Crystal & Space group & Case & Theory & Remark & Result \\
\hline
Rh & Fm3̄m, No. 225 & type A step (close-packed edge, {100}-type riser) between (111) terraces, obtained from the unreconstructed stepped (112) surface with single-layer steps and 6.2 Å terraces & r2SCAN+rVV10 on rescaled PBEsol geometries & such dipoles came out smaller than the few measured ones & step dipole moment per repeat unit (positive when it reduces the work function) 0.155 D \\
an isolated pair of neutral Na and Si atoms & - & lowest electronic state found, the interaction energy over the bare nuclei's repulsion & scalar-relativistic r2SCAN & not checked against measurements & screening function at r = 0.35 Å 0.162; screening function at r = 0.4 Å 0.133; screening function at r = 0.45 Å 0.113; screening function at r = 0.5 Å 0.0984; screening function at r = 0.6 Å 0.0740; screening function at r = 0.7 Å 0.0502 \\